First-principles data

formula & case & theory & remark & 298 K enthalpy referenced to the isolated reactants [kJ mol⁻¹] \\
\hline
product adduct in the gas-phase ligand-exchange reaction of TaHCl4 with AlH3 to give TaH2Cl3 and AlH2Cl & singlet & PBE0-D3(BJ)//ωB97X-D3(BJ) & not checked against measurements & -162.4 \\
initial complex of Mo(CH3)Cl3 with Al(CH3)3 on the gas-phase ligand-exchange pathway to Mo(CH3)2Cl2 + Al(CH3)2Cl & triplet & r2SCAN-D4//ωB97X-D3(BJ) & not checked against measurements & -32.5 \\
reactant complex of the gas-phase protolysis Hf(N(CH3)2)4 + (CH3)3CNH2 → Hf((CH3)3CNH)(N(CH3)2)3 + HN(CH3)2 & singlet & PBE0-D3(BJ)//ωB97X-D3(BJ) & not checked against measurements & -51.3 \\
product complex of the gas-phase protolysis Pt(MeCp)(CH3)3 + HBr → Pt(CH3)3Br + MeCpH & singlet; MeCpH: 1-methylcyclopentadiene & ωB97M-V//ωB97X-D3(BJ) & not checked against measurements & -46.0 \\
initial complex of ScHCl2 with AlH3 on the gas-phase ligand-exchange pathway to ScH2Cl + AlH2Cl & singlet & PW6B95-D3(BJ)//ωB97X-D3(BJ) & not checked against measurements & -188.2 \\
ligand-exchange intermediate for TaBr5(g) + BCl3(g) → TaBr4Cl(g) + BBrCl2(g) & singlet, with both the old and the new bonds & ωB97M-V//ωB97X-D3(BJ) & not checked against measurements & 1.2 \\
ligand-exchange intermediate for ZrF4(g) + TiCl4(g) → ZrClF3(g) + TiCl3F(g) & singlet, with both the old and the new bonds & ωB97M-V//ωB97X-D3(BJ) & not checked against measurements & -31.3 \\
complex of Hf(CH3O)4 with atomic fluorine that precedes the gas-phase abstraction yielding Hf(CH3O)3(HCHO) and HF & doublet & PW6B95-D3(BJ)//ωB97X-D3(BJ) & not checked against measurements & -225.7 \\
pre-reaction complex of the gas-phase protolysis Pt(NH2)F5 + NH3 → Pt(NH2)2F4 + HF & triplet & PBE0-D3(BJ)//ωB97X-D3(BJ) & not checked against measurements; strong spin-orbit coupling is left out & -111.9 \\
the reactant complex of the gas-phase abstraction Ni(dmap)2 + CH3 → Ni(CH3N(CH3)CHCH(CH3)O)(dmap) + CH4 & doublet; dmap: 1-dimethylamino-2-propoxide & ωB97M-V//ωB97X-D3(BJ) & not checked against measurements & -11.2 \\
reactant complex of the gas-phase ligand exchange Hf(N(CH3)2)4 + Zn(C2H5)2 → Hf(N(CH3)2)3(C2H5) + Zn(N(CH3)2)(C2H5) & singlet & ωB97M-V//ωB97X-D3(BJ) & not checked against measurements & -45.0 \\
pre-reaction complex of the gas-phase protolysis ReF6 + N2H4 → Re(NH2NH)F5 + HF & doublet & r2SCAN-D4//ωB97X-D3(BJ) & not checked against measurements; spin-contaminated; strong spin-orbit coupling is left out & -78.2 \\
product adduct in the gas-phase ligand-exchange reaction of MoBr4 with Al(CH3)3 to give Mo(CH3)Br3 and Al(CH3)2Br & triplet & PW6B95-D3(BJ)//ωB97X-D3(BJ) & not checked against measurements & -128.4 \\
the reactant complex of the gas-phase abstraction RhCl3 + GeH3 → RhCl2 + GeH3Cl & doublet & ωB97M-V//ωB97X-D3(BJ) & not checked against measurements; a ground state's spin is unsure & -236.3 \\
product complex for the gas-phase abstraction reaction Ta(CH3O)5 + O → Ta(CH3O)4(HCHO) + OH & triplet & PBE0-D3(BJ)//ωB97X-D3(BJ) & not checked against measurements & -154.8 \\
reactant complex of the gas-phase oxidative addition Rh(C2H4)(acac) + HF → RhH(C2H4)(acac)F & singlet; acac: acetylacetonate & PW6B95-D3(BJ)//ωB97X-D3(BJ) & not checked against measurements & -54.0 \\
reactant complex of the gas-phase oxidative addition WCp2 + HF → WHCp2F & triplet & ωB97M-V//ωB97X-D3(BJ) & not checked against measurements; strong spin-orbit coupling is left out & -31.9 \\
reactant complex of the gas-phase oxidative addition Rh(C2H4)(acac) + N2H4 → Rh(C2H4)(acac)(NH2)2 & singlet; acac: acetylacetonate & r2SCAN-D4//ωB97X-D3(BJ) & not checked against measurements & -169.4 \\
product complex of the gas-phase ligand exchange WO2Cl2 + Al(N(CH3)2)3 → WO2(N(CH3)2)Cl + Al(N(CH3)2)2Cl & singlet & PBE0-D3(BJ)//ωB97X-D3(BJ) & not checked against measurements & -252.3 \\
initial complex of TiH3Cl with AlH3 on the gas-phase ligand-exchange pathway to TiH4 + AlH2Cl & singlet & ωB97M-V//ωB97X-D3(BJ) & not checked against measurements & -173.2 \\
ligand-exchange intermediate for PtF6(g) + SiCl4(g) → PtClF5(g) + SiCl3F(g) & triplet, whose only reacting bonds are the old Pt-F and the new Si-F & r2SCAN-D4//ωB97X-D3(BJ) & not checked against measurements; strong spin-orbit coupling is left out & -16.5 \\
pre-reaction complex of the gas-phase protolysis Al(C2H5)(NH2)2 + NH3 → Al(NH2)3 + C2H6 & singlet & PBE0-D3(BJ)//ωB97X-D3(BJ) & not checked against measurements & -79.7 \\
pre-reactive complex for the oxidative addition reaction Pt(CH3)2(CO) + SiH2Cl2 → Pt(SiH2Cl)(CH3)2Cl(CO) in the gas phase & singlet & r2SCAN-D4//ωB97X-D3(BJ) & not checked against measurements & -91.6 \\
exit-channel complex of the protolysis SiF3NH2(g) + NH3(g) → SiF2(NH2)2(g) + HF(g) & singlet & r2SCAN-D4//ωB97X-D3(BJ) & not checked against measurements & 36.2 \\
intermediate of the gas-phase ligand exchange Ru(acac)2(CO)2 + AlCl3 → Ru(acac)Cl(CO)2 + Al(acac)Cl2 & singlet, with both the old and the new bonds; acac: acetylacetonate & PBE0-D3(BJ)//ωB97X-D3(BJ) & not checked against measurements & -151.4 \\
product complex of the gas-phase silylation Rh(MeCp)(chd) + SiH4 → Rh(SiH3)(chd) + MeCpH & singlet; MeCpH: 1-methylcyclopentadiene, chd: 1,3-cyclohexadiene & PBE0-D3(BJ)//ωB97X-D3(BJ) & not checked against measurements & 6.2 \\
an intermediate of the gas-phase ligand exchange MoI4 + Zn(C2H5)2 → Mo(C2H5)I3 + Zn(C2H5)I & triplet, with both the old and the new bonds, off the path & r2SCAN-D4//ωB97X-D3(BJ) & not checked against measurements & -21.9 \\
complex of Al(C2H5)3 with atomic bromine that precedes the gas-phase abstraction yielding Al(C2H4)(C2H5)2 and HBr & doublet & ωB97M-V//ωB97X-D3(BJ) & not checked against measurements & -165.7 \\
reactant complex of the gas-phase ligand exchange Ni(acac)2 + SiH(CH3)3 → NiH(acac) + Si(CH3)3(OC(CH3)(CHC(CH3)(O))) & triplet; acac: acetylacetonate & r2SCAN-D4//ωB97X-D3(BJ) & not checked against measurements; a ground state's spin is unsure & -32.9 \\
the reactant complex of the gas-phase oxidative addition Ru(chd)(CO)2 + H2S → RuH(chd)(SH)(CO)2 & singlet; chd: 1,3-cyclohexadiene & PBE0-D3(BJ)//ωB97X-D3(BJ) & not checked against measurements & -91.8 \\
product complex (PC) of the gas-phase ligand-exchange reaction ZrCl4 + Al(N(CH3)2)3 ⟶ Zr(N(CH3)2)Cl3 + Al(N(CH3)2)2Cl & singlet & r2SCAN-D4//ωB97X-D3(BJ) & not checked against measurements & -182.6 \\
product complex of RhF6 + CH3C(O)OH → Rh(CH3C(O)O)F5 + HF (gas-phase protolysis) & quartet & PBE0-D3(BJ)//ωB97X-D3(BJ) & not checked against measurements & -110.2 \\